First-principles data

crystal & system & method & remark & result \\
\hline
a free-standing (101) film of 5 cation layers cut from tetragonal (P42/nmc) Hf0.5Zr0.5O2 & indexed on a 3.6 × 3.6 × 5.2 Å cell, Hf and Zr in alternate planes, with 1 × (O replaced by 2 F) on each face per 45 Å² cell & r2SCAN+rVV10 & not checked against measurements & mean bond distance from O to its 4 nearest-neighbor cations at the surface where the vacuum level is higher 2.21 angstrom; average Bader charge of 4-fold cation-coordinated oxygen at the higher-vacuum-level surface -1.34 e \\
polar o-phase (Pca21) HfO$_{2}$ (001) film with 6 layers of metal ions and vacuum on both sides & polar axis [001], 1 HF added to each side of the 26 Å² surface cell, positive and negative refer to the as-cut polarization & r2SCAN+rVV10 & not checked against measurements; the film left that phase as it relaxed, and what it became depends on the search & ⟨M–O⟩ bond length of 4-coordinated O at the negative polar (P⁻) termination 2.17 angstrom; mean net atomic charge from Bader analysis for oxygen bonded to 4 cations on the face at the negative end of the polarisation -1.34 e; average cation–OH bond length for 2-fold coordinated OH on the negative polar surface 2.16 angstrom; mean atoms-in-molecules (AIM) charge of OH shared by 2 cations on the negatively poled face -0.66 e \\